At the HISS level, the Hf2Ni2Sn(100) surface in P42/mnm (14.0 Å thick) (remark: doubtful: it includes the strain energy of another functional's geometry) shows an E_surf of 2.16 J/m².